Computed values

Calculations on Al4N3P [Pmm2] with HSEsol yield a transverse sound velocity vt of the polycrystalline aggregate of 5.546 km/s and a ΘD (elastic) of 797.6 K. Calculations on ordered Mo0.5W0.5Au5 [C2/m] with MACE-MPA-0 (machine-learned potential) yield a transverse sound velocity vt of the polycrystalline aggregate of 1.367 km/s and a ΘD (elastic) of 176.8 K. With DFT-PBEsol, we obtain for Ca2TiO4 [Pbam] a transverse sound velocity vt of the polycrystalline aggregate of 4.496 km/s and a ΘD (elastic) of 652.3 K. Calculations on CGe2Pb3Si2 [Cm] with PET-MAD-S 1.6 (machine-learned potential) yield a transverse sound velocity vt of the polycrystalline aggregate of 2.057 km/s and a ΘD (elastic) of 234.3 K. Calculations on Ag3In2GaO6 [C2/m] with DFT-r2SCAN yield a transverse sound velocity vt of the polycrystalline aggregate of 2.251 km/s and a ΘD (elastic) of 315.1 K. Calculations on SrSF [C2/m] with DFT-PBEsol yield a transverse sound velocity vt of the polycrystalline aggregate of 2.661 km/s and a ΘD (elastic) of 330.6 K. Calculations on Sr2Lu2Cu2Se3S3 [Cm] with PET-OMAD-S (machine-learned potential) yield a transverse sound velocity vt of the polycrystalline aggregate of 2.251 km/s and a ΘD (elastic) of 266.8 K. With PET-MAD-S 1.6 (machine-learned potential), we obtain for K2Au2SeS [Pmc2_1] a transverse sound velocity vt of the polycrystalline aggregate of 0.982 km/s and a ΘD (elastic) of 103.0 K. Calculations on Ba3Br5Cl [Amm2] with DFT-PBEsol yield a transverse sound velocity vt of the polycrystalline aggregate of 1.478 km/s and a ΘD (elastic) of 156.0 K.